{"formula": "Hg12Cd11BeO24", "sg": "C2/m", "xc": "r2SCANh", "magnetization M [μB/atom]": 0.0}
{"formula": "NbMnP", "sg": "Pnma", "xc": "r²SCAN", "computed band gap Eg [eV]": 0.0}
{"formula": "Gd4N2Se3", "sg": "C2/m", "xc": "r2SCAN (on a learned potential's structures, which DFT didn't relax again where its forces were small, with any size correction from that potential's own relaxations)", "remark": "here with no correction for the supercell's size", "Em (Cu_i, lowest-barrier path) [eV]": 0.815}
{"formula": "UPd2Al3", "sg": "P6/mmm", "case": "(11-21) surface plane", "xc": "r²SCAN", "work function [eV]": 4.0}
{"formula": "BiMg2O4", "sg": "Fd-3m", "xc": "HSE", "computed smallest direct band-gap energy Eg,dir [eV]": 1.29}
{"formula": "La35ScMo6O72", "sg": "P1", "xc": "HSE", "computed band gap with SOC [eV]": 3.67}
{"formula": "RbAgSe4", "sg": "P212121", "xc": "r2SCAN+rVV10", "magnetization M [μB/atom]": 0.0}
{"formula": "Ca2Si2As3P", "sg": "C2", "xc": "HSE", "formation energy [eV per atom]": -0.7}
{"formula": "gadolinium hafnate", "sg": "Fd-3m", "xc": "r2SCAN+rVV10", "average volume per atom [A^3/atom]": 13}
{"formula": "NaGaO2", "sg": "Pna21", "case": "(100) surface", "xc": "DD-RSH-CAM, as a correction to r2SCAN+rVV10", "depth of the valence band maximum below the vacuum level from DD-RSH-CAM [eV]": 8.70, "EA (DD-RSH-CAM) [eV]": 1.73}
{"formula": "ScTeSe4", "sg": "C2/m", "xc": "optB86b-vdW", "crystallographic density Dx [g/cm^3]": 5.24, "energy relative to competing phases [meV/atom]": 103, "density of states at the Fermi energy [per eV per atom]": 0.49}
{"formula": "Zr2Co17", "sg": "P63/mmc", "case": "(0001) surface plane", "xc": "r²SCAN", "surface formation energy [J/m2]": 2.4}
{"formula": "orthorhombic neodymium orthoferrite", "xc": "r2SCAN+U+rVV10", "remark": "4f levels left out", "computed band gap Eg [eV]": 2.7, "measured": "optical gap = 2.06 eV (orthorhombic)"}
{"formula": "cubic NaMn7O12", "case": "neutral O vacancy defect (v_{O}), O-rich", "xc": "r²SCAN", "ΔEf [eV]": 3.4}
{"formula": "W5N6", "sg": "P63/mcm", "case": "C at an interstitial site (C_{i})", "xc": "r²SCAN", "ΔM_tot of the cell on adding one C atom [μB]": 0.00}
{"formula": "Ti3N2", "sg": "R-3c", "xc": "r²SCAN", "meta-GGA (r2SCAN) adsorption energy for *Cl [eV]": -2.881}